First-principles data

compound; theory; remark; result
gas-phase reaction ScCl3 + NH3 → ScCl2(NH2) + HCl; ωB97M-V//PBE0-D3(BJ) in PySCF; not checked against measurements; reaction enthalpy at 298 K 86.1 kJ/mol
gas-phase reaction Mo(OiPr)6 → Mo(OH)(OiPr)5 + propene; ωB97M-V//PBE0-D3(BJ); not checked against measurements; "reaction enthalpy at 298 K 75.0 kJ/mol; Gibbs energy of reaction at 298 K and 1 bar 18 kJ/mol; Gibbs energy of reaction at 500 K and 1 bar -23 kJ/mol; Gibbs energy of reaction at 700 K and 1 bar -64 kJ/mol"